DFT results

PBEsol run on FeCo2Rh (C2/m, No. 12) finished: net spin moment = 1.62 μ_B/atom
HSE06 run on SrCaFe2O4 (I4/mmm, No. 139) finished: net spin moment = 1.00 μ_B/atom
PBEsol+SOC run on KU2Se6 (Immm, No. 71) finished: net spin moment = 0.30 μ_B/atom
WC run on NpCuSbO (P4/nmm, No. 129), +1.8% shear deformation between [110] and [001] finished: net spin moment = 0.82 μ_B/atom
r²SCAN run on Au6Ni5 (Immm) finished: net spin moment = 0.24 μ_B/atom
r²SCAN run on Sc3CoRh2Pt6 (C2/m) finished: net spin moment = 0.23 μ_B/atom
PBEsol run on B19 TiAu, +0.75% axial strain in the [010] direction finished: net spin moment = 0.27 μ_B/atom
LAK run on MnFe5Ni2 (I4/mmm, No. 139) finished: net spin moment = 2.33 μ_B/atom
HISS run on Ni5AuIn2 (I4/mmm, No. 139) finished: net spin moment = 0.57 μ_B/atom
PBEsol+SOC run on cubic Laves phase uranium dialuminide finished: net spin moment = 0.63 μ_B/atom
PBEsol+U run on DyCuPb (F-43m, No. 216) finished: net spin moment = 1.64 μ_B/atom
r²SCAN run on Fe3As2O8 (P-1, No. 2), (001) plane strained biaxially by -2% finished: net spin moment = 0.92 μ_B/atom
PBEsol run on SrV2O5 (Pmmn, No. 59) finished: net spin moment = 0.00 μ_B/atom
LDA (VWN) run on MnFe3Pt (I4mm, No. 107) finished: net spin moment = 2.05 μ_B/atom
N12 run on CmPt2 (Fd-3m, No. 227), 3 GPa finished: net spin moment = 2.30 μ_B/atom
r²SCAN run on K2NiCl4 (I4/mmm, No. 139) finished: net spin moment = 0.29 μ_B/atom
r²SCAN run on CsKMoBr6 (F-43m, No. 216), fixed CsKUBr6 cell finished: net spin moment = 0.22 μ_B/atom
PBEsol run on MnCu4Hg5 (P4/mmm, No. 123) finished: net spin moment = 0.37 μ_B/atom
r²SCAN run on Sc2MnTeO8 (Cmmm), spins alternating (110) planes finished: net spin moment = 0.00 μ_B/atom
HSE06 run on Rh2AgCu3 (P4/mmm, No. 123) finished: net spin moment = 0.40 μ_B/atom
SCAN run on CoNiAgAl3 (P4mm, No. 99) finished: net spin moment = 0.12 μ_B/atom
rMGGAC run on MnPdPtO6 (P-31m, No. 162) (remark: not the ground state) finished: net spin moment = 0.33 μ_B/atom
HSE06 run on titanium nitride (P-6m2, No. 187) finished: net spin moment = 0.47 μ_B/atom
PBEsol run on TiNi6Zn (P-6m2, No. 187) finished: net spin moment = 0.05 μ_B/atom